Simulation summary

Within LC-ωPBE-D3(BJ)/SMD//B3LYP-D4, wet-etch cleavage of the Hf–O bond of Hf(OH)3–OTi(OH)3 (doped/mixed HfO2 cluster model) by H2O2(aq), O–O preserved (3 further explicit waters, etchant at 1 mol/L, a path on which the metal first binds the new group) (remark: this method missed its lab check; includes the metal's uptake of water; the metal may hold too few waters; forms with a further bridge, which can be much lower, were left out) is found to have a Gibbs energy of the third intermediate relative to the separated reactants (with the bond whole and a new group other than water on the metal, 25 °C) of -39.6 kJ/mol, a Gibbs energy of the fourth transition state relative to the separated reactants (Hf-O breaks, 25 °C) of 1.1 kJ/mol and a Gibbs energy of the product complex relative to the separated reactants (25 °C) of -30.2 kJ/mol. B on Ga's site next to Mn on Ga's site in wurtzite GaN (space group P63mc) (charge +2, spin 1, about Cs symmetry, nucleus: Ga with 4 N at 1.93 to 2.01 Å, 3.18 Å from the atom with the most spin, mean of 2 alike) was studied in DD-PBE0 on HSE06 geometries, where its quadrupole coupling eQVzz/h of ⁶⁹Ga equals 19.7 MHz and its net spin on the atom (in its Voronoi cell) equals 0.009 electrons. Within TASK on r²SCAN geometries, F-43m InAs containing 5.6×10²⁰ cm⁻³ of Hg_In defects (3.12% of In sites) (periodic array of neutral dopants, at the undoped r2SCAN+rVV10 lattice, no spin-orbit coupling) (remark: not checked against measurements) is found to have a Fermi level below the valence band edge of 0.175 eV and a Fermi level below the conduction band edge of 0.747 eV. the Ia-3 phase of In2O3 with iodine incorporated at 1.04% of its oxygen sites (4.8×10²⁰ dopants per cm³) (periodic array of neutral dopants, at the undoped r2SCAN lattice, no spin-orbit coupling) was studied in TASK on r²SCAN geometries (remark: not checked against measurements), where its number of free electrons per dopant equals 1. the reaction Ru(C6H6)(chd)* → Ru(cyclo[CCHCHCHCHCH])(chd)* + H* on Ru(0001) precovered with 2.5 CN per nm² (1.59 nm² cell, chd: 1,3-cyclohexadiene) was studied in r²SCAN+rVV10//rev-vdW-DF2 (remark: the same calculation in rev-vdW-DF2 missed its lab check on clean surfaces' barriers; an adsorbate's ring lies on the surface, and has nearly left its metal), where its reverse activation barrier from the separately adsorbed products equals 3.70 eV. The Mg-N pair (Mg_Ga–N_P) in GaP (charge -1, atom: Mg with 1 N at 2.11 Å and 3 P at 2.52 Å, part of the defect) was studied in PBEsol ΔSCF on r²SCAN geometries (remark: such values missed their lab check, which had only other elements; one k-point can split like atoms by about 0.3 eV; the frozen core may make Mg's shifts 10 to 20% too large), where its core-level Mg 2p binding-energy shift (relative to Mg on Ga's site at charge -1) equals 0.52 eV. Within HSE06 on r²SCAN geometries, O on C's site at the C core of the Lomer edge dislocation in SiC (space group F-43m) (Burgers vector 1/2⟨110⟩, line along ⟨110⟩, glide plane (001), core structure: 5/7 ring, one defect per 12.3 Å of line) (remark: not checked against measurements; the crystal between the cell's cores is strongly sheared) is found to have a most stable charge state (at the core, Fermi level at mid-gap) of 2 e, a most stable charge state (in the bulk, Fermi level at mid-gap) of 2 e, a transition level above the bulk valence band (+2/+1, at the core) of 1.57 eV, a transition level above the bulk valence band (+1/0, at the core) of 1.91 eV, a transition level above the bulk valence band (+2/+1, in the bulk) of 1.88 eV and a transition level above the bulk valence band (+1/0, in the bulk) of 2.18 eV. Within RPBE on rescaled r²SCAN geometries, the V_N–Br complex in MoN (space group Pnma) (Br next to 6 Mo and 8 N, including the vacancy's formation, Br taken from HBr with release of H2, removed N referred to the pure element) (remark: not checked against measurements; the defect's cell may have distorted, which slightly raises its energy) is found to have a solution energy (without zero-point energy) of 6.36 eV and a solution energy (with zero-point energy from r2SCAN) of 6.39 eV. the reaction Si3H8* + Cl* → SiH3SiH2SiH2* + HCl* on Ru/Si-terminated CsCl-type RuSi(110) precovered with 7.2 Cl per nm² (0.97 nm² cell) was studied in harmonic transition-state theory on RPBE//rev-vdW-DF2 (remark: an adsorbed state may be short-lived; the surface itself rearranges; the layer rearranges into a higher form than its reference, and a lower one may exist; the barrier may be too high, as the path starts above the reactants' lowest state; the barrier may be too low, as DFT didn't follow the whole path), where its log10 of the backward rate constant in s⁻¹ (300 °C, per site at unit coverages) equals 4.6. the InN model cluster In(OH)F(H2O)-NHIn(OH)2(H2O) at the second transition state of its indium–nitrogen bond scission by HCl in aqueous medium (3 further explicit waters, etchant at 1 mol/L, its parts already together, a path on which the metal first binds the new group; at this point: In-N breaks and H transfer) was studied in B3LYP-D4/C-PCM, where its In-N distance (bond to the leaving group) equals 2.971 Å and its magnitude of the imaginary frequency equals 144 cm-1. Within r²SCAN+rVV10, the etch step (*N)2(*NH)Si(OH) + HF(g) + NH3(g) → (*N)2(*NH)SiF + H2O(g) + NH3(g) (HF replacing OH, with NH3 as the proton's relay) on (0001) surface of β-Si3N4 terminated by OH (6.0 nm⁻²) and NH (6.0 nm⁻²) (1.50 nm² cell) (remark: a proton is already shared or passed in the adsorbed state; the saddle covers only a later part of the step; the surface is metastable, as it has a lower form) is found to have a zero-point correction to the activation barrier (from the adsorbed state) of -0.01 eV. the reaction Ru(Me-amd)2(CO)2* → Ru(CH3NC(CH3)NCH2)(Me-amd)(CO)2* + H* on Al-terminated RuAl(100) precovered with 13.6 H per nm² (1.61 nm² cell, Me-amd: N,N'-dimethylacetamidinate) was studied in RPBE//rev-vdW-DF2, where its activation barrier from the adsorbed reactant equals 1.42 eV and its energy of the transition state relative to the gas-phase reactant equals 0.51 eV. the reaction MoF5* → MoF4* + F* on Si-terminated tetragonal MoSi2(112) precovered with 16.9 Si per nm² (1.24 nm² cell) was studied in optB88-vdW//rev-vdW-DF2 (remark: the same calculation in rev-vdW-DF2 missed its lab check on clean surfaces' barriers; the surface itself rearranges; the layer rearranges into a lower form than its reference; an adsorbed state may be short-lived; a ligand has nearly left the adsorbed molecule; the layer has a lower arrangement that the search missed; counts from the reactant's rearranged layer; no saddle, as the path falls straight to the products), where its energy of the proposed path's top above the adsorbed reactant equals 0.02 eV. AlI3 on the Al-terminated (110) surface of Al3Ta precovered with 5.7 I/nm² (1.4 nm² cell) was studied in rev-vdW-DF2 (remark: the layer rearranges into a higher form than its reference, and a lower one may exist; an adsorbed state may be short-lived), where its net Bader charge on the adsorbate equals -0.64 e, its work function change on adsorption equals 0.09 eV and its highest harmonic wavenumber of the adsorbate equals 287 cm-1. Within r2SCAN meta-GGA, the 18 In atoms in amorphous In-Ga-Zn oxide (In:Ga:Zn = 1:1:2) (defect-free, quenched sample 7) (remark: such values missed their lab check, which had only other elements; a learned potential made the glass) is found to have a mean size of the quadrupole coupling C_Q of ¹¹⁵In (over all) of 205 MHz, a mean size of the quadrupole coupling C_Q of ¹¹⁵In (over the 6 bonded to 5 O) of 212 MHz and a mean size of the quadrupole coupling C_Q of ¹¹⁵In (over the 11 bonded to 6 O) of 199 MHz. the gas-phase reaction TaH3(CH3O)2 + H2 → TaH4(CH3O) + CH3OH was studied in ωB97X-D3(BJ), where its activation entropy at 298 K and 1 bar (from separated reactants, singlet path) equals -120.2 J/(mol K) and its zero-point contribution to the activation enthalpy (from separated reactants, singlet path) equals 11.8 kJ/mol.